Calculated properties

[HSE06 on r2SCAN+rVV10 geometries] magnesium and niobium co-doped Hf0.5Zr0.5O2, antipolar orthorhombic phase (Pbca), at 6.25% and 12.5% of cation sites, respectively, stress-free, one quasi-random Hf13Zr13Nb4Mg2O64 cell (remark: not checked against measurements): ΔE relative to the polar Pca2_1 phase = -3.9 meV per formula unit
[r2SCAN+rVV10] tetragonal P42/nmc ZrO2 with Mg and W substituting 6.25% and 6.25% of the cations, respectively, stress-free, one quasi-random Zr28Mg2W2O64 cell (remark: this method missed its lab check; the tetragonal cell is distorted, and is tetragonal only on average): ΔE relative to the polar Pca2_1 phase = 8.4 meV per formula unit
[DFT (r2SCAN)] barium and tantalum co-doped HfO2, antipolar orthorhombic phase (Pbca), at 3.12% and 6.25% of cation sites, respectively, stress-free, one quasi-random Hf29Ta2BaO64 cell (remark: not checked against measurements): ΔE relative to the polar Pca2_1 phase = -16.0 meV per formula unit
[DFT-LDA] monoclinic (P21/c) HfO2 with Y on 3.12% of the cation sites and V on 3.12% of the cation sites, stress-free, one quasi-random Hf30YVO64 cell (remark: not checked against measurements): ΔE relative to the polar Pca2_1 phase = -45.9 meV per formula unit
[DFT (PBEsol)] antipolar orthorhombic (Pbca) HfO2 with Al on 6.25% of the cation sites and V on 6.25% of the cation sites, stress-free, one quasi-random Hf28Al2V2O64 cell (remark: not checked against measurements): ΔE relative to the polar Pca2_1 phase = 9.9 meV per formula unit
[DFT (r2SCAN)] antipolar orthorhombic (Pbca) HfO2 with N on 3.12% of the anion sites and F on 3.12% of the anion sites, stress-free, Hf32O60N2F2 cell (remark: not checked against measurements): ΔE relative to the polar Pca2_1 phase = -14.7 meV per formula unit
[HSE06 on r2SCAN+rVV10 geometries] non-polar orthorhombic (Pbcn) Hf0.75Zr0.25O2 with Ti on 3.12% of the cation sites, stress-free, one quasi-random Hf23Zr8TiO64 cell (remark: not checked against measurements): ΔE relative to the polar Pca2_1 phase = -2.9 meV per formula unit
[r2SCAN+rVV10] monoclinic P21/c Hf0.5Zr0.5O2 with 3.12% Mg substitution on the cation sublattice and, on the O sublattice, 1.56% charge-compensating plus 1.56% uncompensated vacancies, stress-free, one quasi-random Zr16Hf15MgO62 cell (remark: not checked against measurements): ΔE relative to the polar Pca2_1 phase = -30.9 meV per formula unit
[DFT-LDA] monoclinic (P21/c) ZrO2 with Sr on 6.25% of the cation sites and Mo on 6.25% of the cation sites, stress-free, one quasi-random Zr28Sr2Mo2O64 cell (remark: not checked against measurements): ΔE relative to the polar Pca2_1 phase = -19.2 meV per formula unit
[DFT (PBEsol)] tetragonal P42/nmc HfO2 with Sc and W substituting 12.5% and 6.25% of the cations, respectively, stress-free, one quasi-random Hf26Sc4W2O64 cell (remark: the same calculation in r2SCAN+rVV10 missed its lab check; the tetragonal cell is distorted, and is tetragonal only on average): ΔE relative to the polar Pca2_1 phase = 26.6 meV per formula unit